Simulation summary

* rhombohedral Sr3MgNi14 (No. 160): DFT (PBE) maximum site-projected spin moment 0.480 μB
* monoclinic Mn2SSe (No. 12): DFT-LDA maximum site-projected spin moment 3.856 μB, directional harmonic mean hole mass ⟨1/m_h*⟩⁻¹ 0.214 m_e